DFT results

SevenNet-l3i5 (machine-learned potential) gives Lu3RhNi2 in #123 a bulk elastic modulus of 101 GPa. DFT (PBEsol) predicts that Zr8AgAuIn2 in #12 has an atomic volume of 21 Å³/atom. hybrid DFT (HSE06) predicts that Cu3AlS4 in #121 (+1.5% strain applied along the [001] axis) has a calculated energy gap of 0.0 eV. PET-OMat-S (machine-learned potential) predicts that MoRh2Zn in #123 has an atomic volume of 14 Å³/atom. DFT (PBEsol) predicts that K2GaH5 in P4/mmm has a static dielectric constant ε0 of 15. SevenNet-0 (machine-learned potential) gives MgY2ScP in P4/mmm a lowest zone-centre optic mode frequency (negative when imaginary) of 77.85 cm^-1. B3PW91 predicts that zinc-blende CdSe in F-43m (-3% biaxial strain in the (110) plane) has a calculated minimum direct band gap of 1.721 eV, an elastic strain energy of 13.51 meV per atom and an average in-plane normal stress (+ tensile, − compressive) of -2.331 GPa. Experiment gives unstrained CdSe (zincblende, F-43m) a band gap of 1.7 eV (300 K). DFT (r2SCAN) gives MgPb3Sn2Se6 in #156 (sheared by +5.4% between the [11-20] and [1-100] axes) a lowest zone-centre optic mode frequency (negative when imaginary) of 24.49 cm^-1. optPBE-vdW gives L10 NiFe in P4/mmm (+3% uniaxial strain along [100]) (remark: without LO-TO splitting) an ω_max(Γ) of 278 cm^-1. DFT (LDA) predicts that TaPd2 in #71 ((100) biaxial strain, ε = -2.25%) has a DOS near EF (about ±0.2 eV) of 0.551 states/eV per atom, an average Fermi velocity of 5.157 10⁵ m/s, an elastic strain energy of 18.11 meV per atom and an average in-plane normal stress (+ tensile, − compressive) of -8.356 GPa. DFT (r2SCAN) predicts that Pd4SiGe in #74 has a mean interatomic distance between germanium and its 9 nearest neighbouring atoms of 2.610 Å. DFT (PBEsol) predicts that 15R-SiC (-0.8% strain applied along the [11-20] axis) has a calculated energy gap of 1.8 eV. In experiments on unstrained SiC (15R, R3m), the band gap is 2.99 eV (4.2 K).